DFT results

Calculations on Y3Ag4Zn2 in C2/m with r2SCAN meta-GGA yield a colour parameter L* of 85, a CIELAB a* (+ red, − green) of -3, a CIELAB b* of 18 and a colour coordinate C* (CIELAB) of 18.

With r2SCAN meta-GGA, we obtain for IrZr₃ in Cmcm, #63 a colour parameter L* of 80, a CIELAB a* (+ red, − green) of 0.00, a CIELAB b* of 2 and a colour coordinate C* (CIELAB) of 2.

Calculations on Mg4Pd2Ga3 in C2/m with r2SCAN meta-GGA yield a colour parameter L* of 85, a CIELAB a* (+ red, − green) of 1, a CIELAB b* of 6 and a colour coordinate C* (CIELAB) of 6.

Calculations on Ta₂TeSe₂ in P2₁/m, #11 with r2SCAN meta-GGA yield a colour parameter L* of 66, a CIELAB a* (+ red, − green) of -1, a CIELAB b* of -3 and a colour coordinate C* (CIELAB) of 3.